Simulation summary

1. cubic BaHf₂Al₂₀ [Fd3̄m]: DFT-r2SCAN density ρ 4.08 g/cm³, energy above the convex hull of competing phases 86 meV/atom, cohesive energy of the solid 3.89 eV per atom, Fermi-level density of states 0.27 per eV per atom
2. Hf3Rh2Pb2 [I4/mmm]: DFT-r2SCAN density ρ 12.78 g/cm³, cohesive energy of the solid 5.54 eV per atom, Fermi-level density of states 0.855 per eV per atom
3. Ti14Sn4TaMoO40 [P-1]: DFT-r2SCAN density ρ 5.22 g/cm³, energy above the convex hull of competing phases 36 meV/atom, cohesive energy of the solid 6.36 eV per atom
4. NaHgVO4 [Imma]: r²SCAN+U density ρ 5.96 g/cm³, energy above the convex hull of competing phases 48 meV/atom
5. orthorhombic Al₂SbAs [Pmn2₁]: r²SCAN+rVV10 density ρ 4.04 g/cm³, energy above the convex hull of competing phases 40 meV/atom, cohesive energy of the solid 3.72 eV per atom
6. GaSiTe [P-3m1]: r²SCAN+D4 density ρ 4.67 g/cm³, energy above the convex hull of competing phases 27 meV/atom
7. orthorhombic LaReBeB₃ [Cmmm]: DFT-r2SCAN density ρ 8.45 g/cm³, energy above the convex hull of competing phases 171 meV/atom, cohesive energy of the solid 5.98 eV per atom, Fermi-level density of states 0.04 per eV per atom
8. monoclinic HfTi₂N₃ [C2/m]: DFT-r2SCAN density ρ 8.50 g/cm³, energy above the convex hull of competing phases 26 meV/atom, Fermi-level density of states 0.36 per eV per atom
9. monoclinic Ti₂Nb₄N₃Cl₅F [Cm]: r²SCAN+D4 density ρ 4.81 g/cm³, energy above the convex hull of competing phases 118 meV/atom, Fermi-level density of states 0.34 per eV per atom
10. hexagonal Hf₆TiN₈ [P6₃mc]: DFT-r2SCAN density ρ 11.29 g/cm³, energy above the convex hull of competing phases 154 meV/atom, cohesive energy of the solid 7.16 eV per atom, Fermi-level density of states 0.18 per eV per atom
11. hexagonal CsNb₅W₄Si₁₈N₃₆ [P6̄]: DFT-PBEsol density ρ 4.52 g/cm³, energy above the convex hull of competing phases 22 meV/atom, Fermi-level density of states 0.16 per eV per atom
12. Cs2Bi4O11 [C2/m]: DFT-r2SCAN density ρ 6.68 g/cm³, energy above the convex hull of competing phases 20 meV/atom, cohesive energy of the solid 3.56 eV per atom
13. rhombohedral Zr₈Pb₃C₇ [R3̄m]: DFT-r2SCAN density ρ 8.02 g/cm³, energy above the convex hull of competing phases 23 meV/atom, cohesive energy of the solid 6.79 eV per atom, Fermi-level density of states 0.28 per eV per atom
14. monoclinic Pb₂Ti₃O₈ [C2/m]: r²SCAN+rVV10 density ρ 6.43 g/cm³, energy above the convex hull of competing phases 39 meV/atom, cohesive energy of the solid 6.11 eV per atom
15. triclinic Li₂Sr₂GaAlN₄ [P1̄]: DFT-r2SCAN density ρ 4.41 g/cm³, energy above the convex hull of competing phases 37 meV/atom, cohesive energy of the solid 4.13 eV per atom
16. monoclinic AgMgSiTe₃ [C2/m]: r²SCAN+rVV10 density ρ 5.14 g/cm³, cohesive energy of the solid 3.25 eV per atom
17. CsSn7Se8S6 [R-3]: r²SCAN+rVV10 density ρ 4.63 g/cm³, energy above the convex hull of competing phases 12 meV/atom, cohesive energy of the solid 3.52 eV per atom, Fermi-level density of states 0.24 per eV per atom
18. Y4Ga2O9 [P21/c]: DFT-r2SCAN density ρ 5.05 g/cm³, energy above the convex hull of competing phases 29 meV/atom, cohesive energy of the solid 6.46 eV per atom
19. orthorhombic MoGa₂ [Cmcm]: DFT-r2SCAN density ρ 8.64 g/cm³, energy above the convex hull of competing phases -6 meV/atom, cohesive energy of the solid 3.95 eV per atom, Fermi-level density of states 0.28 per eV per atom
20. monoclinic Rb₂LuScO₄ [C2/m]: r²SCAN+rVV10 density ρ 6.16 g/cm³, energy above the convex hull of competing phases 12 meV/atom, cohesive energy of the solid 5.71 eV per atom
21. monoclinic NaRhSi₂O₆ [C2/c]: DFT-r2SCAN density ρ 4.30 g/cm³, cohesive energy of the solid 5.64 eV per atom
22. cubic LiIrGa₂ [Fm3̄m]: r²SCAN+rVV10 density ρ 10.37 g/cm³, cohesive energy of the solid 4.35 eV per atom, Fermi-level density of states 0.352 per eV per atom
23. tetragonal BaLa₉Al₂N₈ [P4mm]: DFT-r2SCAN density ρ 6.18 g/cm³, energy above the convex hull of competing phases 33 meV/atom, cohesive energy of the solid 5.42 eV per atom, Fermi-level density of states 0.30 per eV per atom
24. hexagonal GaTi₄N₃ [P6₃/mmc]: DFT-r2SCAN density ρ 5.64 g/cm³, energy above the convex hull of competing phases -19 meV/atom, cohesive energy of the solid 6.15 eV per atom, Fermi-level density of states 0.17 per eV per atom